Computed values

r2SCAN run on Bi₂Si₃O₉ (P6₃/m) (remark: doubtful: it includes the strain energy of another functional's geometry) finished: formation energy = -2.48 eV atom⁻¹
revTPSS run on B8 MgTe, (11-20) surface plane, 8.4 Å slab finished: ionization potential (IP) = 5.88 eV
PBEsol run on Au3Cu3Ga (P63/m), (0001) surface, 6.7 Å film finished: surface energy σ = 1.09 J/m²
HSE06 run on CsLaTe₂ (R3m), (11-20) surface plane, 7.0 Å slab finished: mean nearest-neighbour distance = 3.265 Å, film thickness t from the outermost nuclear positions = 5.522 Å, minimum atomic pair distance r_min = 3.052 Å